{"formula": "orthorhombic GaSr₂Si₃", "sg": "Fmmm", "xc": "r2SCAN", "gallium 4s occupation number per atom": 1.1, "occupied Ga 4s band center relative to the Fermi level [eV]": -7.89, "gallium 4p occupation number per atom": 2.7, "occupied Ga 4p band center relative to the Fermi level [eV]": -3.43, "silicon 3p occupation number per atom": 3.3, "occupied Si 3p band center relative to the Fermi level [eV]": -3.76}
{"formula": "AgRu2(P2O7)2", "sg": "P-1", "xc": "r2SCAN", "oxygen 2p occupation number per atom": 4.8, "occupied O 2p band center relative to the Fermi level [eV]": -5.25}
{"formula": "tetragonal Rh₂NiLu₃", "sg": "P4/mmm", "xc": "r2SCAN", "rhodium 4d occupation number per atom": 8.4, "occupied Rh 4d band center relative to the Fermi level [eV]": -2.72}
{"formula": "triclinic Cs₂Pu₃O₁₄Te₂", "sg": "P1̄", "xc": "r2SCAN+U", "cesium 5p occupation number per atom": 5.9, "centroid of the occupied Cs 5p PDOS (E_VBM = 0) [eV]": -6.75, "plutonium 6d occupation number per atom": 1.6, "centroid of the occupied Pu 6d PDOS (E_VBM = 0) [eV]": -3.74, "plutonium 5f occupation number per atom": 4.8, "centroid of the occupied Pu 5f PDOS (E_VBM = 0) [eV]": -2.12}
{"formula": "tetragonal BaH₂O", "sg": "P4/nmm", "xc": "r2SCAN", "barium 5p occupation number per atom": 5.9, "centroid of the occupied Ba 5p PDOS (E_VBM = 0) [eV]": -11.37, "oxygen 2p occupation number per atom": 5.3, "centroid of the occupied O 2p PDOS (E_VBM = 0) [eV]": -3.11, "hydrogen 1s occupation number per atom": 1.0, "centroid of the occupied H 1s PDOS (E_VBM = 0) [eV]": -1.33}
{"formula": "Ni2TaIn", "sg": "P4/mmm", "xc": "r2SCAN", "indium 5p occupation number per atom": 2.5, "occupied In 5p band center relative to the Fermi level [eV]": -4.00}
{"formula": "orthorhombic In₃IrBa", "sg": "Pnma", "xc": "r2SCAN", "barium 5p occupation number per atom": 5.9, "occupied Ba 5p band center relative to the Fermi level [eV]": -13.75, "iridium 5d occupation number per atom": 8.2, "occupied Ir 5d band center relative to the Fermi level [eV]": -2.30, "indium 5s occupation number per atom": 1.2, "occupied In 5s band center relative to the Fermi level [eV]": -5.47}
{"formula": "tetragonal ZnPd₃Y₂Si₄", "sg": "P4̄m2", "xc": "r2SCAN", "silicon 3p occupation number per atom": 3.1, "occupied Si 3p band center relative to the Fermi level [eV]": -3.64}
{"formula": "hexagonal Ga₃Pd₂RhSc₃", "sg": "P6̄2m", "xc": "r2SCAN", "gallium 4s occupation number per atom": 1.2, "occupied Ga 4s band center relative to the Fermi level [eV]": -6.62, "gallium 4p occupation number per atom": 2.4, "occupied Ga 4p band center relative to the Fermi level [eV]": -2.66}
{"formula": "SrLaAg4", "sg": "Immm", "xc": "r2SCAN", "lanthanum 5d occupation number per atom": 2.3, "occupied La 5d band center relative to the Fermi level [eV]": -2.02, "lanthanum 4f occupation number per atom": 0.1, "occupied La 4f band center relative to the Fermi level [eV]": -1.92, "silver 4d occupation number per atom": 9.8, "occupied Ag 4d band center relative to the Fermi level [eV]": -5.05}
{"formula": "hexagonal PdY₆Sb₂", "sg": "P6̄2m", "xc": "r2SCAN+rVV10", "yttrium 4d occupation number per atom": 2.1, "occupied Y 4d band center relative to the Fermi level [eV]": -1.84, "palladium 4d occupation number per atom": 9.2, "occupied Pd 4d band center relative to the Fermi level [eV]": -3.58, "antimony 5s occupation number per atom": 1.5, "occupied Sb 5s band center relative to the Fermi level [eV]": -9.94}
{"formula": "orthorhombic Cs₅AsS₄Cl₂", "sg": "Amm2", "xc": "r2SCAN+rVV10", "cesium 5p occupation number per atom": 6.0, "centroid of the occupied Cs 5p PDOS (E_VBM = 0) [eV]": -7.67, "arsenic 4s occupation number per atom": 1.4, "centroid of the occupied As 4s PDOS (E_VBM = 0) [eV]": -12.49, "arsenic 4p occupation number per atom": 2.7, "sulfur 3p occupation number per atom": 4.9}